Simulation summary

Formula, Theory, Result
Pbcn W2C(010) on P-3m1 Mg3Sb2(0001), r2SCAN+rVV10, shortest interfacial contact distance 2.14 Å
"cubic Pt (111)/cubic Ni (111) stack, coincidence cell 2", r2SCAN+rVV10, interfacial work of separation 4.35 J/m^2; shortest interfacial contact distance 2.41 Å; contact potential difference Φ(film) − Φ(substrate) 0.875 eV